Calculated properties

## (110)-oriented Ge3Si3VW2 surface (#107), 9.1 Å slab
WC results
work function Φ: 4.22 eV

## (100)-oriented Ni2Si2Y3 surface (#71), 6.0 Å slab
GGA-PBEsol results
work function Φ: 3.55 eV

## (110)-oriented AuNbRh surface (#107), 4.7 Å slab
LDA results
work function Φ: 5.06 eV

## (110)-oriented Al3Co2Fe surface (#123), 8.0 Å slab
GAM results
remark: doubtful
work function Φ: 4.55 eV

## CaPd2Sn, (100) thin film, approximately 8 Å thick, indexed in the ordered unit cell, with Pb on the outermost Sn sites
vdW-DF3-opt2 results
work function Φ: 3.65 eV

## (001)-oriented AlGa2Sr surface (#62), 11.4 Å slab
r²SCAN results
work function Φ: 3.49 eV

## Ba3Ca, (110) film, about 14 Å thick
HSE06 results
remark: doubtful: this k-mesh is coarse for a metal
work function Φ: 2.42 eV

## (101)-oriented GeHf2 surface (#140), 10.2 Å slab
HSE06 results
work function Φ: 3.49 eV

## Ir2Si (Pnma), (001) surface, 11.5 Å film
GGA-PBEsol results
work function Φ: 5.09 eV

## (10-10)-oriented AlAuHfNi surface (#164), 7.3 Å slab
HISS results
work function Φ: 4.05 eV

## Se6SnTaZr (#8), 2D form, 1-layer
r²SCAN results
remark: doubtful
work function Φ: 5.36 eV

## Zr3TaTe8 (R-3m), sheet, 2 layers
r²SCAN+D3(BJ) results
work function Φ: 4.75 eV